AsCaIn (P-62m, no. 189), in the CaAgAs lattice
functional: PBE
avg. NN distance rNN: 2.801 Å
mean bond length between the In site and its 12 nearest neighbours: 3.123 Å

GeMo2Si3Ti2 (Pm, no. 6), +1% biaxial strain in (001), no Poisson relaxation
functional: PBEsol
avg. NN distance rNN: 2.573 Å
shortest bond length from Ge to its first coordination sphere: 2.604 Å
maximum first-shell Ge–neighbour separation r_max: 3.073 Å

ZrS2, sheet
functional: PBE
avg. NN distance rNN: 2.571 Å
thickness t measured between outermost atomic centres: 2.897 Å
cell parameter a: 3.679 Å
mean bond length between the Zr site and its 6 nearest neighbours: 2.571 Å

Cu2O2Pb (C2/c, no. 15), +1.12% shear, axes [001] and [010]
functional: r2SCAN
avg. NN distance rNN: 1.935 Å
shortest bond length from Pb to its first coordination sphere: 2.276 Å
maximum first-shell Pb–neighbour separation r_max: 2.494 Å